Computed values

Pb$_{3}$Sn$_{2}$S$_{3}$TeSe [#8] was studied in r2SCAN meta-GGA (remark: doubtful: it includes the strain energy of another functional's geometry), where its alloy formation enthalpy from the R3m parent compounds Pb$_{3}$Sn$_{2}$S$_{3}$Se$_{2}$ and Pb$_{3}$Sn$_{2}$S$_{3}$Te$_{2}$ equals 5.617 meV per atom.

Pb6Sn4S6Te3Se [Cm] was studied in r2SCAN meta-GGA (remark: doubtful: it includes the strain energy of another functional's geometry), where its alloy formation enthalpy from the R3m parent compounds Pb$_{3}$Sn$_{2}$S$_{3}$Se$_{2}$ and Pb$_{3}$Sn$_{2}$S$_{3}$Te$_{2}$ equals 3.478 meV per atom.